Crystal; Space group; System; Functional; Longest Ti bond length in the first coordination shell [Å]; out-of-plane strain ε⊥ for the (010) orientation [%]
ordered Zr0.25Ti0.75O2; Cm; +1% (010) biaxial strain; GGA-PBEsol; 2.089; -0.846